First-principles data

Mg2Zn (space group C2/c, No. 15), (001) face, film 5.0 angstroms in thickness by LDA -> N(E) within ~0.2 eV of EF 0.465 states/eV per atom
TaVC (space group P3m1, No. 156), (11-20) face, film 7.5 angstroms in thickness by PBE -> N(E) within ~0.2 eV of EF 0.781 states/eV per atom
CoNiGeSi (space group Pmc2_1, No. 26), (010) face, film 17.2 angstroms in thickness by LDA -> N(E) within ~0.2 eV of EF 0.349 states/eV per atom
diplatinum silicide (space group I4/mmm, No. 139), (100) face, film 4.0 angstroms in thickness by WC -> N(E) within ~0.2 eV of EF 0.483 states/eV per atom
HfZrAl6 (space group I4mm, No. 107), (100) face, film 6.0 angstroms in thickness by PBEsol -> N(E) within ~0.2 eV of EF 0.677 states/eV per atom
Ni2InSb (space group Pmn2_1, No. 31), (100) face, film 7.6 angstroms in thickness by AM05 -> N(E) within ~0.2 eV of EF 0.553 states/eV per atom
Ti2SiGe (space group Cmmm, No. 65) by revPBE -> N(E) within ~0.2 eV of EF 0.579 states/eV per atom
MnP-type nickel monosilicide, (001) face, film 13.8 angstroms in thickness by revPBE -> N(E) within ~0.2 eV of EF 0.399 states/eV per atom